Calculated properties

* tetragonal HfRu4Zn2Ge in P4/mmm: r2SCAN C11 346 GPa, C12 119 GPa, C13 165 GPa, C33 319 GPa, C44 116 GPa, C66 79.4 GPa
* La8GeSe3S4 in R-3m: r2SCAN+rVV10 C11 131 GPa, C12 41.9 GPa, C13 60.6 GPa, C33 113 GPa, C44 64.1 GPa, C14 -27.3 GPa
* tetragonal HgCdSe2 in P-4m2: r2SCAN+rVV10 C11 76.8 GPa, C12 35.6 GPa, C13 48.8 GPa, C33 62.7 GPa, C44 20.2 GPa, C66 7.2 GPa
* orthorhombic SrRh2Al5 in Immm: r2SCAN C11 97.2 GPa, C12 59.4 GPa, C13 46.0 GPa, C22 153 GPa, C23 61.4 GPa, C33 117 GPa